{"formula": "CuPt-ordered GaAs0.5P0.5", "sg": "R3m", "xc": "r²SCAN+rVV10", "calculated density [g/cc]": 4.79, "formation energy with respect to competing phases [meV atom⁻¹]": 10, "cohesion energy [eV atom⁻¹]": 3.64}
{"formula": "AgGa3", "sg": "Pmm2", "xc": "r²SCAN+rVV10", "calculated density [g/cc]": 7.49, "formation energy with respect to competing phases [meV atom⁻¹]": 77, "cohesion energy [eV atom⁻¹]": 3.00, "DOS(EF) [per eV per atom]": 0.27}